DFT results

r2SCAN+rVV10 gives MoCl5 adsorbed on a full inhibitor layer of 1,2,4-triazole (bound by triazole + OH* → C2H2N3* + H2O; 3.4 per nm²) on a-SiO2 with an OH site density of 4.1 sites/nm² (in-plane cell area 1.45 nm²) (remark: not checked against measurements; one patch of a glass that a learned potential made; the slab has a lower form) an adsorption energy of the intact molecule, negative when bound of -1.51 eV.